{"compound": "MgO", "space_group": "Fm-3m", "system": "Cu on Mg's site, charge -1, no free-carrier scattering, 1e20 defects/cm³", "method": "HSE06 (partly with r2SCAN force constants) + T-matrix and Boltzmann transport", "remark": "the same calculation in r2SCAN missed its lab check on dopants that give free carriers", "lattice thermal conductivity at 300 K (with only the defect's mass change) [W/(m K)]": 47.0}
{"compound": "WAl5 intermetallic", "space_group": "P6322", "system": "(10-11) facet, outer planes as cut: Al/Al/W/Al at depths of 0.0/0.3/0.6/1.0 Å", "method": "r2SCAN+rVV10//rev-vdW-DF2", "remark": "not checked against measurements", "surface energy (at mid-range chemical potentials) [J/m2]": 2.4}
{"compound": "N2H4 adsorbed on the Ir(111) surface", "method": "rev-vdW-DF2", "remark": "this method missed its lab check on binding energies", "harmonic free energy of adsorption at 10 Pa (200 °C) [eV]": -0.41, "harmonic free energy of adsorption at 10 Pa (300 °C) [eV]": -0.15, "harmonic free energy of adsorption at 10 Pa (400 °C) [eV]": 0.11}
{"compound": "reaction AlH3(N(CH3)3)* → AlH2(N(CH3)3)* + H* on Al-terminated γ-TiAl(110)", "method": "r2SCAN+rVV10//rev-vdW-DF2", "remark": "this method puts whole depositions too far uphill; the slab's lower magnetic state isn't used", "reaction energy (each species adsorbed separately) [eV]": -0.30}
{"compound": "SiCl2I2 adsorbed on Si-terminated TaSi2(10-12)", "method": "RPBE//rev-vdW-DF2", "remark": "the same calculation in rev-vdW-DF2 missed its lab check", "adsorption energy (negative if bound) [eV]": 0.39, "formation energy (against HCl(g), SiH4(g), HI(g) and H2(g)) [eV]": -2.10}
{"compound": "single Ru atom inserted into an organosilicate glass network (SiCOH) with a 2:3 ratio of methyl groups to Si atoms", "system": "cell average, taking the minimum-energy configuration from each cell", "method": "DD-PBE0 on r2SCAN geometries", "remark": "not checked against measurements; the glass is a bond-switching model", "transition level above valence band (+2/+1) [eV]": 3.29, "transition level above valence band (+1/0) [eV]": 6.14, "transition level above valence band (0/-1) [eV]": 7.21}
{"compound": "α-Al2O3", "space_group": "R-3c", "system": "P on Al's site, charge -1, spin 1/2, about C3 symmetry, nucleus: Al with 6 O at 1.79 to 2.06 Å, 2.96 Å from the atom with the most spin, mean of 3 alike", "method": "HSE06", "remark": "the isotropic part lacks core polarization", "principal ²⁷Al hyperfine value (smallest in size) [MHz]": 2.31, "principal ²⁷Al hyperfine value (middle in size) [MHz]": 2.83, "principal ²⁷Al hyperfine value (largest in size) [MHz]": 4.45}
{"compound": "Al/Rh-terminated RhAl(110) surface with adsorbed CpAl(CH3CH(CH2)CH3)2", "method": "optB88-vdW//rev-vdW-DF2", "remark": "the same calculation in rev-vdW-DF2 missed its lab check on binding energies; some starts fell apart, so it may be short-lived", "harmonic free energy of adsorption at 10 Pa (200 °C) [eV]": -0.95, "harmonic free energy of adsorption at 10 Pa (300 °C) [eV]": -0.62, "harmonic free energy of adsorption at 10 Pa (400 °C) [eV]": -0.29}
{"compound": "scandium trialuminide", "space_group": "Pm-3m", "system": "free-standing (111) nanofilm (thickness 1.42 nm), thickness of 6 atomic planes", "method": "r²SCAN", "relaxed interlayer spacing (layers 1 and 2 from the top) [Å]": 2.421, "relaxed interlayer spacing (layers 2 and 3 from the top) [Å]": 2.385, "relaxed interlayer spacing (layers 3 and 4 from the top) [Å]": 2.369}
{"compound": "gaseous Se(CF3)Cl", "system": "name: chloro(trifluoromethyl)selenium", "method": "ωB97M-V without VV10//ωB97X-D3(BJ)", "remark": "not checked against measurements", "mean static electronic polarizability [Å³]": 8.60}
{"compound": "In2O3 in the amorphous state", "system": "reaction In-O + HF → In-F + H-O of one molecule with one In-O bond, lowest-lying among such bonds considered", "method": "r2SCAN+rVV10", "remark": "this method missed its lab check on reaction energies; a learned potential made the glass; the search is unsure in glasses with a metal; the attacked bond doesn't fully break", "reaction energy (from the free gas and the empty glass, negative if favourable) [eV]": -1.45}
{"compound": "interstitial O at the asymmetric 77° grain boundary (9 -5 -4 -3)/(-3 8 -5 -7) in hcp Ru", "system": "site ranked 47 of 116 from the most stable by a learned potential, 1.09 solute atoms per nm²", "method": "PBEsol + Landauer transport", "remark": "the same calculation in r2SCAN missed its lab check on pure metals' clean boundaries", "specific resistance added to the clean boundary's [fΩ m²]": 0.087, "specific resistance [fΩ m²]": 0.794, "mean electron reflection probability (incident from the (9 -5 -4 -3) grain) [%]": 54.0, "mean electron reflection probability (incident from the (-3 8 -5 -7) grain) [%]": 57.4, "Landauer conductance per area [×10¹⁵ S/m²]": 0.7019}
{"compound": "a single Mn adatom on Cu(111)", "method": "r2SCAN+rVV10", "distance to the nearest Cu atom (at its lowest site) [Å]": 2.47, "height above the clean surface's outermost atom (at its lowest site) [Å]": 1.95, "Bader charge (at its lowest site) [e]": 0.59, "magnitude of its Hirshfeld spin moment (at its lowest site) [μB]": 4.87, "energy in the hcp hollow less that in the fcc hollow [eV]": 0.006}
{"compound": "a parallel bilayer of BN with its upper layer shifted 5/12 of the cell's long diagonal from Ab Ab stacking", "system": "sites lettered from the bottom, anions in capitals, Ab Bc is at 1/3", "method": "r2SCAN+rVV10", "remark": "not checked against measurements", "energy relative to Ab Bc stacking [meV per unit cell]": 2.49, "interlayer spacing between the facing atomic planes [Å]": 3.313, "electrostatic potential step (vacuum above minus below) [mV]": 78.8}
{"compound": "monoclinic zirconium(IV) oxide", "system": "point defect Mn_i, each chemical potential set to the energy per atom of the pure element", "method": "HSE06", "remark": "a lower state may be missing; a hybrid suits this metal reservoir poorly; not checked against measurements", "formation energy with Fermi level in mid gap [eV]": 0.06, "most stable charge with Fermi level in mid gap [e]": 2, "formation energy with Fermi level at valence band top (charge +4) [eV]": -7.87, "formation energy with Fermi level at valence band top (charge +3) [eV]": -7.53, "formation energy with Fermi level at valence band top (charge +2) [eV]": -5.21, "formation energy with Fermi level at valence band top (charge +1) [eV]": -1.18}
{"compound": "amorphous In-Ga-Zn oxide (In:Ga:Zn = 1:3:2)", "system": "O atom (bonded to 3 Ga; 3.02 Å from the defect) at interstitial H (charge -1; as H on metal; nearest metals Ga at 1.6 Å, Zn at 1.8 Å, Ga at 3.0 Å, Ga at 3.3 Å and Zn at 3.4 Å)", "method": "LAK on r2SCAN geometries", "remark": "such values missed their lab check; a learned potential made the glass; usually not the lowest form at this charge", "quadrupole coupling C_Q of ¹⁷O [MHz]": 5.67}
{"compound": "monoclinic hafnium(IV) oxide", "system": "S_O-O_i pair, -2 charge state, on the oxygen site with 3 hafnium neighbors between 2.04 and 2.14 Å", "method": "r²SCAN", "remark": "such values missed their lab check", "initial-state O 1s binding-energy shift from the perfect crystal (one atom 1.4 Å from the defect's centre) [eV]": -1.22, "initial-state O 1s binding-energy shift from the perfect crystal (one atom 2.5 Å from the defect's centre) [eV]": -0.61, "initial-state O 1s binding-energy shift from the perfect crystal (one atom 2.7 Å from the defect's centre) [eV]": -0.31, "initial-state O 1s binding-energy shift from the perfect crystal (one atom 2.8 Å from the defect's centre) [eV]": -0.26, "initial-state O 1s binding-energy shift from the perfect crystal (one atom 3.1 Å from the defect's centre) [eV]": -0.63, "initial-state O 1s binding-energy shift from the perfect crystal (one atom 3.2 Å from the defect's centre) [eV]": -0.75}
{"compound": "bismuth-doped germanium (Fd-3m) with a substitutional dopant concentration of 6.8×10²⁰ cm⁻³ (1.56 at.%)", "system": "periodic charge-neutral doping, pristine r2SCAN lattice constants, SOC not included, using the L-valley conduction band edge", "method": "TASK on r2SCAN geometries", "remark": "not checked against measurements", "shift of the valence band edge on doping (aligned at the host's cores) [eV]": -0.038, "spectral weight kept by the valence band edge [%]": 99, "share of the valence band edge on Bi [%]": 2.3, "shift of the conduction band edge on doping (aligned at the host's cores) [eV]": -0.091, "spectral weight kept by the conduction band edge [%]": 95, "share of the conduction band edge on Bi [%]": 2.7}
{"compound": "amorphous InGaZnO_x (In/Ga/Zn molar ratio 1/3/6)", "system": "Zn atom (bonded to 4 O at 1.90 to 1.99 Å), pristine structure from quench run 4", "method": "HSE06 on r2SCAN geometries", "remark": "such values missed their lab check; a learned potential made the glass", "quadrupole coupling C_Q of ⁶⁷Zn [MHz]": -14.3}
{"compound": "SiH2Cl2(ads) on C54-TiSi2(111) (Si-term., 10.3 Cl/nm² preadsorbed)", "system": "surface cell area 1.36 nm²", "method": "rev-vdW-DF2", "remark": "the surface itself rearranges; the layer rearranges into a lower form than its reference; an adsorbed state may be short-lived; the layer has a lower arrangement that the search missed; may include a further rebuilding of the surface", "longest Cl-Si bond length within the adsorbate [Å]": 2.06, "Si-H bond length within the adsorbate [Å]": 1.48}
{"compound": "tetragonal P4mm BaTiO3(001) slab between two VN(001) contacts held at the same potential", "system": "17 cation planes thick, ending in TiO2, rock-salt VN strained to fit the film, abrupt single-domain model, planes counted from the interface that the polarization points away from", "method": "r2SCAN+rVV10", "remark": "not checked against measurements", "mean cation Bader charge in cation plane 1 [e]": 2.23, "mean cation Bader charge in cation plane 2 [e]": 1.57, "mean cation Bader charge in cation plane 3 [e]": 2.29, "mean cation Bader charge in cation plane 4 [e]": 1.56, "mean cation Bader charge in cation plane 5 [e]": 2.29, "mean cation Bader charge in cation plane 6 [e]": 1.56}
{"compound": "gas-phase dissociative ionization e⁻ + tBu-amd → CH3C(N)NC(CH3)3 + tBu⁺ + 2 e⁻", "system": "parent molecule: the neutral radical of the N,N'-di-tert-butylacetamidinato ligand", "method": "r2SCAN-D4//ωB97X-D3(BJ)", "remark": "not checked against measurements", "thermochemical threshold energy at 0 K [eV]": 9.24}
{"compound": "amorphous In-Ga-Zn oxide (In:Ga:Zn = 4:1:1)", "system": "O atom (of a hydroxyl; neighbours Ga at 1.85 Å (which has 4 O), In at 2.16 Å (4 O); H at 1.007 Å; 1.01 Å from the defect) at an O vacancy holding two H (charge +2; as one H on metal and a hydroxyl; the missing O was bonded to 2 In, 1 Ga and 1 Zn; nearest metals In at 1.6 Å, Ga at 2.4 Å, In at 2.5 Å, Zn at 2.8 Å and In at 3.7 Å)", "method": "LAK on r2SCAN geometries", "remark": "such values missed their lab check; a learned potential made the glass", "quadrupole coupling C_Q of ¹⁷O [MHz]": 5.41, "field-gradient asymmetry η": 0.70}
{"compound": "gaseous B(CH2SiMe3)Cl2", "method": "PBE0-D3(BJ)", "dipole moment [D]": 2.26, "HOMO energy [eV]": -8.43, "calculated HOMO-LUMO gap [eV]": 7.38, "zero-point energy [kJ/mol]": 381.1, "standard entropy at 298 K [J/(mol K)]": 457, "harmonic wavenumber of the strongest infrared band [cm-1]": 1158}